Simulation summary

Calculations on the (11-20) InGaNAs surface (P3m1, trigonal) (5.6 Å film) with PBEsol yield an E_vac − E_CBM of 4.7 eV.
Calculations on the (100) SnHg3S4 surface (I-42m, tetragonal) (15.0 Å film) with optB88-vdW yield an E_vac − E_CBM of 4.2 eV.
Calculations on the (100) surface of SrSnS2 (Pmn21) (10.4 Å film) with PBEsol yield an E_vac − E_CBM of 3.3 eV.
Calculations on the (010) Bi4S5Se surface (C2/m, monoclinic) (4.0 Å film) with HSE12s yield an E_vac − E_CBM of 4.1 eV.
With r2SCAN+D3(BJ), we obtain for a sheet of CuC2NH2Br (P-1) (1 layer) an E_vac − E_CBM of 3.7 eV.
Calculations on a sheet of SnH2F2 (P2_1, monoclinic) (2 layers) with HSE06+D3(BJ) yield an E_vac − E_CBM of 1.5 eV.
Calculations on the (11-20) MgYCuP2 surface (P3m1, trigonal) (16.0 Å film) with HSE06 yield an E_vac − E_CBM of 3.1 eV.
Calculations on the (110) pyrite-type platinum dioxide surface (10.4 Å film) with r²SCAN yield an E_vac − E_CBM of 6.2 eV.
With LDA, we obtain for a sheet of InGa3Se3S (Pm, monoclinic) (1 layer) an E_vac − E_CBM of 4.2 eV.
Calculations on the (11-20) KNaHg2Br6 surface (R-3, rhombohedral) (10.7 Å film) with r²SCAN yield an E_vac − E_CBM of 4.2 eV.
Calculations on the (010) InGa3P2As2 surface (Cm, monoclinic) (6.0 Å film) with r²SCAN yield an E_vac − E_CBM of 4.7 eV.
Calculations on the (010) Be2HgZnSe4 surface (Cm, monoclinic) (9.7 Å film) with PBEsol yield an E_vac − E_CBM of 3.9 eV.